Simulation summary

According to scalar-relativistic PBE0, a two-atom system of uncharged Rb and Pt in free space (lowest state found, head-on (180° c.m. scattering), c.m. energies) (remark: not checked against measurements; lacks spin-orbit coupling, which matters here) has a distance of closest approach (at 1 eV) of 1.926 Å, a distance of closest approach (at 3 eV) of 1.827 Å, a distance of closest approach (at 10 eV) of 1.648 Å, a distance of closest approach (at 30 eV) of 1.439 Å and a distance of closest approach (at 100 eV) of 1.182 Å.
According to harmonic transition-state theory on r²SCAN+rVV10//rev-vdW-DF2, CH2C(O)CHC(C)O* → CHC(O)CHC(C)O* + H* on Mo(111) (remark: the same calculation in rev-vdW-DF2 missed its lab check on barriers) has a log10 of the forward rate constant in s⁻¹ (200 °C) of 1.4, a log10 of the forward rate constant in s⁻¹ (300 °C) of 3.5, a log10 of the forward rate constant in s⁻¹ (400 °C) of 5.0 and a log10 of the backward rate constant in s⁻¹ (300 °C, per site at unit coverages) of 2.9.
At the ωB97M-V//ωB97X-D3(BJ) level, the gas-phase dissociative electron attachment e⁻ + PtF → Pt + F⁻ (remark: not checked against measurements; a ground state's spin is unsure) shows a thermochemical threshold energy at 0 K of 0.27 eV.
According to HSE, an As interstitial defect (As_i) in B3 AlSb (remark: a lower state may be missing; a charge may not be stable; this method missed its lab check on levels) has a zero phonon line (electron capture at charge 0) of 1.06 eV, a relaxation energy (electron capture at charge 0) of 0.16 eV, a mean phonon energy (electron capture at charge 0) of 32 meV, a lower bound on the Huang Rhys factor (electron capture at charge 0) of 5.1, a classical barrier to nonradiative capture (electron capture at charge 0) of 1.22 eV and an emission peak if radiative (electron capture at charge 0) of 0.89 eV.
According to RPBE//rev-vdW-DF2, an adlayer of atomic H on Si-terminated IrSi(011) (axes b < a < c) (1.57 nm² cell) (remark: not checked against measurements; the thin slab's top layer has slid) has a mean formation energy per adsorbate (15.3 per nm², against H2(g)) of -0.29 eV.
According to transition-state theory on HSE06-D3(BJ)//r²SCAN+rVV10, the reaction O-H* + Ru(tmm)(CO)3 → O-Ru(CO)3(tmm·H)* (Ru(tmm)(CO)3 = tricarbonyl(trimethylenemethane)ruthenium) at a full inhibitor layer of 1,3-dimethylimidazol-2-ylidene (bound by IMe + H* → C5H9N2*; 0.7 per nm²) on methylated amorphous SiO2 (a model of SiOCH), with 2.8 Si-CH3 and 1.4 OH per nm² (1.45 nm² cell, gas at 10 Pa) (remark: not checked against measurements; from a constrained structure, not a true saddle; one patch of a glass that a learned potential made; the product can fall back, so it assumes a further step that takes 1 s; the slab may have a lower form; the true top may be higher; with estimated vibrations) has a log10 of the net rate per site in s⁻¹, ignoring competing reactions (150 °C) of -10.3, a log10 of the net rate per site in s⁻¹, ignoring competing reactions (250 °C) of -11.0 and a log10 of the net rate per site in s⁻¹, ignoring competing reactions (350 °C) of -11.4.
According to r²SCAN-D4//ωB97X-D3(BJ), the reactant complex of the gas-phase reaction MoH2Cp2 + Si(OH)4 → MoH2(OSi(OH)3)Cp + CpH (singlet; second reactant: a molecular model of a silanol, in a model with no Si-H; surface modeled: silica) (remark: not checked against measurements) has an enthalpy at 298 K relative to the separated reactants of -38.4 kJ/mol.
At the RPBE on rescaled r²SCAN geometries level, a free-standing (11-20) nanofilm (thickness 1.75 nm) of WC (P-6m2) (12 ML, T = 300 K, I ∥ [0001]) (remark: not checked against measurements; functionals differ widely on its moments; another spin state competes) shows a ballistic conductance per width of 7.91 G₀/nm, a ballistic conductance per cross-sectional area of 0.348 ×10¹⁵ S/m², a ratio to the bulk's ballistic conductance per area of 1.52 and a ratio to the bulk's conductivity (at the same constant relaxation time) of 1.04.
At the r²SCAN+rVV10 level, a free-standing HfO2 slab (parent phase: monoclinic P21/c, orientation: (011), cation layers: 8) (O → 2 F substitution, 1 per 37 Å² on each side) (remark: the same calculation in HSE06 missed its lab check; the k-mesh can miss a band edge) shows an ionisation energy (from the bulk band edge, mean of both faces) of 8.31 eV.
According to optB88-vdW//rev-vdW-DF2, the elementary step CHNH2* → NH2* + CH* on RhAl(110) with mixed Al/Rh termination (remark: the same calculation in rev-vdW-DF2 missed its lab check) has an activation barrier from the adsorbed reactant of 0.97 eV.
According to HSE, Co-substituted polar orthorhombic ZrO2 with Co on 6.25% of cation sites and 3.12% of the O sites vacant to compensate it (unstressed, one Zr30Co2O62 special quasi-random structure, single-domain, long axis labelled 1, positive 3 along the polarization relative to the fluorite parent phase) (remark: not checked against measurements) has a piezoelectric constant e33 of -1.05 C/m², a piezoelectric constant e31 of -1.73 C/m², a piezoelectric constant e32 of -1.71 C/m², a piezoelectric constant e15 of -0.27 C/m² and a piezoelectric constant e24 of 0.53 C/m².
At the PBEsol (partly with r²SCAN force constants) + T-matrix and Boltzmann transport level, H on C's site in 3C-SiC (F-43m) (charge +1, H relaxed off the site, like an interstitial beside a vacancy, no free-carrier scattering, 1e20 defects/cm³) (remark: the same calculation in r2SCAN missed its lab check on dopants that give free carriers; the defect's scattering is probably a little low; may not be converged in the phonon mesh; from a small supercell, whose images affect the defect strongly) shows a reduction of the lattice thermal conductivity at 300 K of 65 % and an added thermal resistivity at 300 K of 3.8 m K/kW.
According to r²SCAN, Hf on Ti's site at the I2 stacking fault on (0001) in Ti (P63/mmc) (remark: not checked against measurements) has a segregation energy (on the site nearest the fault plane, negative if bound) of -0.042 eV.
At the rev-vdW-DF2 level, subsurface interstitial F under the W(110) surface (the most weakly bound atom of an adsorbed layer of 5.3 F atoms/nm² (3 per cell), with the others left on the surface, most stable site 2.15 to 4.3 Å deep) shows a vibrational frequency of F in the fixed host (lowest of three modes) of 393 cm⁻¹, a vibrational frequency of F in the fixed host (middle of three modes) of 543 cm⁻¹ and a vibrational frequency of F in the fixed host (highest of three modes) of 555 cm⁻¹.
According to HSE, an O dopant on a N site paired with a C dopant on a Si site (O_N–C_Si) in beta-Si3N4 (P63/m) (charge -2, spin 1/2, on the N site with 3 Si at a mean 1.74 Å, about C1 symmetry, nucleus: O with 2 Si at 1.59 to 1.64 Å, part of the defect, 2.4 Å from the atom with the most spin) has a principal ¹⁷O hyperfine value (smallest in size) of -22.4 MHz, a principal ¹⁷O hyperfine value (middle in size) of -22.9 MHz, a principal ¹⁷O hyperfine value (largest in size) of -35.6 MHz and a core-polarization part of the isotropic ¹⁷O hyperfine coupling of 2.62 MHz.
According to ωB97M-V//ωB97X-D3(BJ), the gas-phase formation of Ti(SiCl3)F3 and SiCl3F from TiF4 and Si2Cl6 by silylation (remark: not checked against measurements) has a reaction enthalpy at 298 K of 44.5 kJ/mol, a Gibbs energy of reaction at 100 °C and 1 bar of 35.1 kJ/mol, a Gibbs energy of reaction at 200 °C and 1 bar of 32.7 kJ/mol, a Gibbs energy of reaction at 300 °C and 1 bar of 30.4 kJ/mol and a Gibbs energy of reaction at 400 °C and 1 bar of 28.2 kJ/mol.
At the RPBE//r²SCAN+rVV10 level, the removal of one surface atom as AlCl3(g) on initially clean α-Al2O3(0001) surface with 5.1 O atoms per nm² each replaced by 2 Cl (lateral cell area of 1.37 nm²) (remark: not checked against measurements; a rebuilt layer, which a real surface needn't reach; an upper bound) shows a removal energy (at the easiest site found, with any ligands taken from the surface) of 0.11 eV.
At the ωB97X-D3(BJ) level, gaseous BFBr⁻ (singlet, anion of: bromofluoroboron) shows a B-F distance of 1.315 Å, a B-Br distance of 2.510 Å and a Br-B-F angle of 98 degrees.
At the r²SCAN level, vacant N site near the boundary between Al2O3 and Al0.25Ga0.75N(0001) (4.0 Å into the Al0.25Ga0.75N from interface 1, the Ga face, (0001), of Al0.25Ga0.75N against Al2O3, total charge +2, reaction: H in the N vacancy → the vacancy + H on a nearby anion) (remark: one path at one site in one model; not checked against measurements) shows a forward barrier of 2.28 eV.
At the r²SCAN level, an O vacancy near the monoclinic-HfO2(001)/amorphous-SiO2 interface (2.5 Å into the monoclinic HfO2 from interface 1, total charge 0, reaction: among the atoms of the O vacancy + H2, a step that breaks Hf-H and forms Hf-H and Hf-H) (remark: one path at one site in one model; the path dips below its end; the products have a lower arrangement; not checked against measurements) shows an energy of the final state relative to the neutral site alone and H2 in the gas of -0.77 eV.
According to transition-state theory on HSE06-D3(BJ)//r²SCAN+rVV10, the ligand transfer F* + SiCl2(CH3)2 → Cl* + SiFCl(CH3)2, which hands Cl to a top Zn atom (originally bonded to 4 F and 1 O) on fluorinated w-ZnO(10-10) (11.9 F/nm²) (lateral cell area of 1.34 nm²) (remark: r2SCAN+rVV10 missed its lab check on barriers; a higher saddle may lie on the way; the surface is metastable, as it has a lower form) has a log10 of the rate of crossing the barrier in s⁻¹ (from the gas at 1 Torr, per free site, 150 °C) of -0.2, a log10 of the rate of crossing the barrier in s⁻¹ (from the gas at 1 Torr, per free site, 250 °C) of -0.1, a log10 of the rate of crossing the barrier in s⁻¹ (from the gas at 1 Torr, per free site, 350 °C) of 0.0, a log10 of the rate constant of crossing the barrier in s⁻¹ (from the adsorbed state, 150 °C) of 4.4, a log10 of the rate constant of crossing the barrier in s⁻¹ (from the adsorbed state, 250 °C) of 5.8 and a log10 of the rate constant of crossing the barrier in s⁻¹ (from the adsorbed state, 350 °C) of 6.8.
At the rev-vdW-DF2 level, the elementary step Al(acac)(N(CH3)2)2* → Al(acac)(N(CH3)2)* + N(CH3)2* over Al3Sc(111) with mixed Al/Sc termination (acac: acetylacetonate) shows a Al-N distance in the transition state (breaking bond) of 2.60 Å, a magnitude of the transition state's imaginary frequency (rigid slab) of 48 cm-1, a net Bader charge on the adsorbate in the transition state of -0.94 e and a zero-point correction to the forward barrier of 0.02 eV.
At the transition-state theory on rev-vdW-DF2//r²SCAN+rVV10 (no better than guessing on published processes) level, the initial uptake of bis(ethylcyclopentadienyl)ruthenium after the inhibitor bis(dimethylamino)dimethylsilane (100 Pa; a layer with a one-molecule gap in each cell wherever it stays) on clean Ru(0001) slab relative to AlN(0001) with NH3 on one quarter of the topmost Al atoms and NH2 on all the others (under 10 Pa of precursor) (remark: this method missed its lab check on sticking probabilities; first steps on ideal surfaces, not a film's selectivity; this approach missed its lab check on selectivity; uptake on AlN may be too low; uptake on Ru(0001) may be too high) shows a log10 of the uptake rate on Ru(0001) over that on AlN (150 °C) of 37.0, a log10 of the uptake rate on Ru(0001) over that on AlN (250 °C) of 30.6 and a log10 of the uptake rate on Ru(0001) over that on AlN (350 °C) of 25.9.
At the scalar-relativistic MP2 level, a two-atom system of uncharged As and Bi in free space (lowest state found, head-on (180° c.m. scattering), c.m. energies) (remark: not checked against measurements; lacks spin-orbit coupling, which matters here) shows a distance of closest approach (at 1 eV) of 1.907 Å, a distance of closest approach (at 3 eV) of 1.836 Å, a distance of closest approach (at 10 eV) of 1.678 Å, a distance of closest approach (at 30 eV) of 1.465 Å and a distance of closest approach (at 100 eV) of 1.191 Å.